First-principles data

| Compound | Symmetry | Functional | Remark | Bulk-to-shear modulus ratio | P-wave velocity V$_P$ [km/s] | Transverse sound velocity [km/s] | Average sound velocity [km/s] | Debye temp. [K] | κ$_{min}$ [W/mK] |
|---|---|---|---|---|---|---|---|---|---|
| Ag$_5$PS$_4$Cl$_2$ | Amm2, No. 38 | DFT-r2SCAN | - | 5.37 | 3.54 | 1.37 | 1.55 | 166 | 0.45 |
| erbium orthoborate | C2/c, No. 15 | DFT-r2SCAN | - | 1.71 | 6.87 | 3.94 | 4.37 | 593 | 1.7 |
| Sn$_3$IrS$_8$ | C2/m, No. 12 | r²SCAN+rVV10 | metallic, and in good metals electrons carry most of the heat | 1.77 | 4.04 | 2.29 | 2.55 | 275 | 0.63 |
| Cd$_2$SnGeP$_4$ | I-4, No. 82 | DFT-r2SCAN | - | 1.99 | 4.97 | 2.73 | 3.04 | 314 | 0.70 |
| Ca$_3$Cu$_8$Ag | R3m, No. 160 | DFT-r2SCAN | metallic, and in good metals electrons carry most of the heat | 3.22 | 4.27 | 2.00 | 2.25 | 266 | 0.72 |
| Tl3Sr2USe6 | C2/m, monoclinic | r²SCAN+rVV10 | - | 1.85 | 3.04 | 1.70 | 1.90 | 180 | 0.37 |
| perovskite yttrium chromite | - | r²SCAN+U | - | 1.95 | 7.79 | 4.30 | 4.79 | 643 | 1.8 |
| Y$_8$Mg | Fmmm, No. 69 | DFT-r2SCAN | metallic, and in good metals electrons carry most of the heat | 1.97 | 3.94 | 2.17 | 2.42 | 225 | 0.45 |